Q: What does optB88-vdW give for Au2HgGeS2Te2 [C2]?
A: The mean electron mass is 0.29 electron masses.

Q: What does r2SCAN give for rubidium sodium magnesium chloride (RbNaMgCl4) [I4mm]?
A: The mean electron mass is 0.43 electron masses.

Task: estimate the PBEsol result for ordered Cs0.5Rb0.5MgCl3 [Fm-3m].
Answer: mean electron mass 0.36 electron masses

Task: estimate the WC result for RbAuS2 [P4/mbm].
Answer: mean electron mass 0.65 electron masses

Q: What does PBEsol give for RbK3AuICl2 [Pm]?
A: The mean electron mass is 0.59 electron masses.

Q: What does r2SCAN give for NaCd2GaSe3S [Cm]?
A: The mean electron mass is 0.16 electron masses.

Task: estimate the vdW-DF2 result for Sr2In2Si2PN5 [P1].
Answer: mean electron mass 0.33 electron masses

Task: estimate the AM05 result for calcium yttrium titanium oxide (CaY2TiO6) [R3].
Answer: mean electron mass 4.04 electron masses